r2SCAN predicts that orthorhombic Ba6Au3O in Cmc21 has a plasma frequency of 1.35 eV, a rms Fermi velocity of 1.82 ×10⁵ m/s, a resistivity times mean free path of 52.8 ×10⁻¹⁶ Ω m², a lowest plasma frequency of 1.09 eV, a highest plasma frequency of 1.55 eV and a resistivity times mean free path along best axis of 42.8 ×10⁻¹⁶ Ω m².
r2SCAN gives trigonal Sc4Ni2Cu3 in P-3m1 a plasma frequency of 3.60 eV, a rms Fermi velocity of 3.54 ×10⁵ m/s, a resistivity times mean free path of 14.7 ×10⁻¹⁶ Ω m², a lowest plasma frequency of 3.22 eV, a highest plasma frequency of 3.77 eV and a resistivity times mean free path along best axis of 13.4 ×10⁻¹⁶ Ω m².
r2SCAN gives tetragonal Sr2NiPdN in P4/mmm a plasma frequency of 3.18 eV, a rms Fermi velocity of 4.62 ×10⁵ m/s, a resistivity times mean free path of 23.3 ×10⁻¹⁶ Ω m², a lowest plasma frequency of 1.38 eV, a highest plasma frequency of 5.15 eV and a resistivity times mean free path along best axis of 9.15 ×10⁻¹⁶ Ω m².
r2SCAN predicts that cubic Cu6FeSnS8 in F-43m has a plasma frequency of 2.35 eV, a rms Fermi velocity of 2.73 ×10⁵ m/s, a resistivity times mean free path of 29.0 ×10⁻¹⁶ Ω m² and a spin polarisation of current of 96 %.
r2SCAN predicts that monoclinic La6C2NS3 in C2/m has a plasma frequency of 2.84 eV, a rms Fermi velocity of 5.96 ×10⁵ m/s, a resistivity times mean free path of 36.8 ×10⁻¹⁶ Ω m², a lowest plasma frequency of 2.68 eV, a highest plasma frequency of 3.04 eV and a resistivity times mean free path along best axis of 32.2 ×10⁻¹⁶ Ω m².
r2SCAN predicts that orthorhombic ScPdP in Pnma has a plasma frequency of 0.63 eV, a rms Fermi velocity of 2.88 ×10⁵ m/s, a resistivity times mean free path of 398 ×10⁻¹⁶ Ω m², a lowest plasma frequency of 0.41 eV, a highest plasma frequency of 0.84 eV and a resistivity times mean free path along best axis of 229 ×10⁻¹⁶ Ω m².
r2SCAN predicts that rhombohedral Fe4Co3 in R-3m has a plasma frequency of 6.50 eV, a rms Fermi velocity of 6.68 ×10⁵ m/s, a resistivity times mean free path of 10.1 ×10⁻¹⁶ Ω m², a lowest plasma frequency of 6.30 eV, a highest plasma frequency of 6.59 eV and a resistivity times mean free path along best axis of 9.58 ×10⁻¹⁶ Ω m².
r2SCAN gives orthorhombic Pb2AlSnS5 in Cmc21 a plasma frequency of 1.77 eV, a rms Fermi velocity of 3.16 ×10⁵ m/s, a resistivity times mean free path of 53.9 ×10⁻¹⁶ Ω m², a lowest plasma frequency of 1.56 eV, a highest plasma frequency of 2.12 eV and a resistivity times mean free path along best axis of 39.6 ×10⁻¹⁶ Ω m².
r2SCAN gives Mo2Pd5Pt5 in C2/m a plasma frequency of 2.72 eV, a rms Fermi velocity of 2.25 ×10⁵ m/s, a resistivity times mean free path of 17.2 ×10⁻¹⁶ Ω m², a lowest plasma frequency of 2.47 eV, a highest plasma frequency of 2.91 eV and a resistivity times mean free path along best axis of 15.3 ×10⁻¹⁶ Ω m².
r2SCAN predicts that monoclinic Sc6Te2S in C2/m has a plasma frequency of 2.26 eV, a rms Fermi velocity of 2.48 ×10⁵ m/s, a resistivity times mean free path of 25.6 ×10⁻¹⁶ Ω m², a lowest plasma frequency of 1.43 eV, a highest plasma frequency of 2.96 eV and a resistivity times mean free path along best axis of 15.1 ×10⁻¹⁶ Ω m².
r2SCAN+rVV10 predicts that Au2BiSb in Pmmn has a plasma frequency of 6.93 eV, a rms Fermi velocity of 10.8 ×10⁵ m/s, a resistivity times mean free path of 11.7 ×10⁻¹⁶ Ω m², a lowest plasma frequency of 6.44 eV, a highest plasma frequency of 7.31 eV and a resistivity times mean free path along best axis of 10.6 ×10⁻¹⁶ Ω m².
r2SCAN predicts that hexagonal Ca2Ag7In12 in P-6 has a plasma frequency of 4.01 eV, a rms Fermi velocity of 6.23 ×10⁵ m/s, a resistivity times mean free path of 20.6 ×10⁻¹⁶ Ω m², a lowest plasma frequency of 3.41 eV, a highest plasma frequency of 4.99 eV and a resistivity times mean free path along best axis of 14.0 ×10⁻¹⁶ Ω m².
r2SCAN gives cubic Ca3Pt4Sn4 in I-43m a plasma frequency of 3.23 eV, a rms Fermi velocity of 4.43 ×10⁵ m/s and a resistivity times mean free path of 22.5 ×10⁻¹⁶ Ω m².
r2SCAN gives CaScRh in P4/nmm a plasma frequency of 2.66 eV, a rms Fermi velocity of 3.81 ×10⁵ m/s, a resistivity times mean free path of 28.2 ×10⁻¹⁶ Ω m², a lowest plasma frequency of 2.47 eV, a highest plasma frequency of 2.75 eV and a resistivity times mean free path along best axis of 28.0 ×10⁻¹⁶ Ω m².
r2SCAN gives BaGa4Al3 in P4/mmm a plasma frequency of 5.71 eV, a rms Fermi velocity of 10.7 ×10⁵ m/s, a resistivity times mean free path of 17.5 ×10⁻¹⁶ Ω m², a lowest plasma frequency of 2.52 eV, a highest plasma frequency of 6.76 eV and a resistivity times mean free path along best axis of 12.9 ×10⁻¹⁶ Ω m².
r2SCAN gives hexagonal Ti6In2Si in P-62m a plasma frequency of 1.69 eV, a rms Fermi velocity of 1.70 ×10⁵ m/s, a resistivity times mean free path of 31.9 ×10⁻¹⁶ Ω m², a lowest plasma frequency of 1.28 eV, a highest plasma frequency of 2.29 eV and a resistivity times mean free path along best axis of 18.4 ×10⁻¹⁶ Ω m².
r2SCAN predicts that monoclinic Sr3PdZn in P21/m has a plasma frequency of 3.12 eV, a rms Fermi velocity of 3.96 ×10⁵ m/s, a resistivity times mean free path of 22.1 ×10⁻¹⁶ Ω m², a lowest plasma frequency of 2.75 eV, a highest plasma frequency of 3.48 eV and a resistivity times mean free path along best axis of 20.1 ×10⁻¹⁶ Ω m².
r2SCAN gives CoAl6Ge2 in P-62m a plasma frequency of 4.90 eV, a rms Fermi velocity of 9.25 ×10⁵ m/s, a resistivity times mean free path of 19.4 ×10⁻¹⁶ Ω m², a lowest plasma frequency of 3.79 eV, a highest plasma frequency of 6.60 eV and a resistivity times mean free path along best axis of 11.2 ×10⁻¹⁶ Ω m².
r2SCAN gives tetragonal Sc4RhIr3 in I4/mmm a plasma frequency of 3.34 eV, a rms Fermi velocity of 5.51 ×10⁵ m/s, a resistivity times mean free path of 27.3 ×10⁻¹⁶ Ω m², a lowest plasma frequency of 3.25 eV, a highest plasma frequency of 3.53 eV and a resistivity times mean free path along best axis of 26.0 ×10⁻¹⁶ Ω m².
r2SCAN predicts that orthorhombic MgNiGa2 in Cmcm has a plasma frequency of 5.86 eV, a rms Fermi velocity of 7.83 ×10⁵ m/s, a resistivity times mean free path of 11.8 ×10⁻¹⁶ Ω m², a lowest plasma frequency of 4.50 eV, a highest plasma frequency of 6.54 eV and a resistivity times mean free path along best axis of 9.77 ×10⁻¹⁶ Ω m².
r2SCAN predicts that W2Co3Si Laves phase has a plasma frequency of 2.90 eV, a rms Fermi velocity of 2.12 ×10⁵ m/s, a resistivity times mean free path of 14.0 ×10⁻¹⁶ Ω m², a lowest plasma frequency of 2.66 eV, a highest plasma frequency of 3.32 eV and a resistivity times mean free path along best axis of 11.3 ×10⁻¹⁶ Ω m².
r2SCAN predicts that orthorhombic MgPdTe in Pnma has a plasma frequency of 0.54 eV, a rms Fermi velocity of 3.70 ×10⁵ m/s, a resistivity times mean free path of 654 ×10⁻¹⁶ Ω m², a lowest plasma frequency of 0.37 eV, a highest plasma frequency of 0.66 eV and a resistivity times mean free path along best axis of 434 ×10⁻¹⁶ Ω m².
r2SCAN gives monoclinic BaPt2Si2 in C2/m a plasma frequency of 3.29 eV, a rms Fermi velocity of 5.81 ×10⁵ m/s, a resistivity times mean free path of 27.2 ×10⁻¹⁶ Ω m², a lowest plasma frequency of 3.11 eV, a highest plasma frequency of 3.56 eV and a resistivity times mean free path along best axis of 25.7 ×10⁻¹⁶ Ω m².
r2SCAN gives La2Rh2Ir3B4 in Fmmm a plasma frequency of 2.80 eV, a rms Fermi velocity of 3.63 ×10⁵ m/s, a resistivity times mean free path of 24.7 ×10⁻¹⁶ Ω m², a lowest plasma frequency of 1.78 eV, a highest plasma frequency of 3.90 eV and a resistivity times mean free path along best axis of 13.7 ×10⁻¹⁶ Ω m².